| crystal | system | theory | remark | reaction barrier measured from the adsorbed reactant [eV] |
|---|---|---|---|---|
| reaction Ru(dmpd)2* → Ru(CH3C(CH)CHC(CH2)CH3)(dmpd)* + H* on Ru(0001) precovered with 3.8 NH per nm² | 1.59 nm² cell, dmpd: 2,4-dimethylpentadienyl | rev-vdW-DF2 | this method missed its lab check on clean surfaces' barriers; the barrier may be too low, as DFT didn't follow the whole path | 0.27 |
| dissociation of adsorbed cyclo[C(CHCH3)CHCH(O)CHCHCH] into cyclo[C(CHCH2)CHCH(O)CHCHCH]* and H* on Mo(111) | - | rev-vdW-DF2 | this method missed its lab check | 0.35 |